DFT results

DFT (r2SCAN) gives the 155Gd Mössbauer spectrum of GdCu2Sn2 (P4/nmm) an isomer shift against a source in SmPd3 (Gd) of 0.69 mm/s, a quadrupole coupling (Gd) of 2.33 mm/s, a field gradient Vzz (Gd) of 5.29 ×10²¹ V/m² and a field gradient's asymmetry (Gd) of 0.00. r2SCAN+rVV10 predicts that the Mössbauer signal from 155Gd nuclei in CsGdCdS<sub>3</sub> (Cmcm) has an isomer shift against a source in SmPd3 (Gd) of 0.52 mm/s, a quadrupole coupling (Gd) of 3.45 mm/s, a field gradient Vzz (Gd) of 7.84 ×10²¹ V/m² and a field gradient's asymmetry (Gd) of 0.80. DFT (r2SCAN) predicts that the Mössbauer signal from 155Gd nuclei in GdLuO<sub>3</sub> (Pnma) has an isomer shift against a source in SmPd3 (Gd) of 0.52 mm/s, a quadrupole coupling (Gd) of -9.38 mm/s, a field gradient Vzz (Gd) of -21.3 ×10²¹ V/m² and a field gradient's asymmetry (Gd) of 0.72. DFT (r2SCAN) predicts that the Mössbauer signal from 155Gd nuclei in Heusler GdPd<sub>2</sub>In has an isomer shift against a source in SmPd3 (Gd) of 0.27 mm/s. DFT (r2SCAN) predicts that the Mössbauer signal from 155Gd nuclei in KGdTe<sub>2</sub>O<sub>8</sub> (Cmcm) has an isomer shift against a source in SmPd3 (Gd) of 0.58 mm/s, a quadrupole coupling (Gd) of -2.33 mm/s, a field gradient Vzz (Gd) of -5.29 ×10²¹ V/m² and a field gradient's asymmetry (Gd) of 0.50. DFT (r2SCAN) gives the Mössbauer signal from 155Gd nuclei in Gd<sub>6</sub>Zn<sub>23</sub> (Fm-3m) an isomer shift against a source in SmPd3 (Gd) of 0.41 mm/s, a quadrupole coupling (Gd) of 7.11 mm/s, a field gradient Vzz (Gd) of 16.1 ×10²¹ V/m² and a field gradient's asymmetry (Gd) of 0.03. DFT (r2SCAN) gives the Mössbauer signal from 155Gd nuclei in Gd<sub>2</sub>AgAl<sub>3</sub> (R-3m) an isomer shift against a source in SmPd3 (Gd) of 0.37 mm/s, a quadrupole coupling (Gd) of 3.27 mm/s, a field gradient Vzz (Gd) of 7.43 ×10²¹ V/m² and a field gradient's asymmetry (Gd) of 0.00. DFT (r2SCAN) gives the Mössbauer signal from 155Gd nuclei in Ba<sub>2</sub>GdO<sub>3</sub>Br (P4/nmm) an isomer shift against a source in SmPd3 (Gd) of 0.39 mm/s, a quadrupole coupling (Gd) of 10.56 mm/s, a field gradient Vzz (Gd) of 24.0 ×10²¹ V/m² and a field gradient's asymmetry (Gd) of 0.00.